| crystal | symmetry | functional | result |
|---|---|---|---|
| CuSeO4·H2O | P-1 | r2SCAN | mass density 3.86 g/cm3; decomposition energy ΔEd (compound minus competing phases) -17 meV/atom; cohesive energy per atom 3.64 eV per atom |
| NbSe2Cl2 | C2/m | PBE | mass density 3.64 g/cm3; decomposition energy ΔEd (compound minus competing phases) 15 meV/atom; cohesive energy per atom 3.99 eV per atom |
| Cu13Ti5Se16 | Fmm2 | r²SCAN+rVV10 | mass density 5.44 g/cm3; decomposition energy ΔEd (compound minus competing phases) 38 meV/atom; cohesive energy per atom 4.22 eV per atom |
| Ta5Si3C Nowotny phase | - | PBE | mass density 12.58 g/cm3; decomposition energy ΔEd (compound minus competing phases) -1 meV/atom; cohesive energy per atom 7.51 eV per atom; D(EF) 0.42 per eV per atom |
| manganese nickel zinc boride Mn4NiZnB4 | Pmm2 | r2SCAN | mass density 6.92 g/cm3; decomposition energy ΔEd (compound minus competing phases) 64 meV/atom; cohesive energy per atom 4.74 eV per atom; D(EF) 0.40 per eV per atom |
| cesium aluminum oxide Cs2Al4O7 | C2/m | r2SCAN | mass density 3.90 g/cm3; cohesive energy per atom 5.68 eV per atom |
| Li3BO3 | R3 | r2SCAN | mass density 2.09 g/cm3; cohesive energy per atom 5.13 eV per atom |
| KEu2InSe4 | Cmmm | r²SCAN+rVV10 | mass density 5.74 g/cm3; decomposition energy ΔEd (compound minus competing phases) 64 meV/atom; cohesive energy per atom 4.06 eV per atom; D(EF) 0.60 per eV per atom |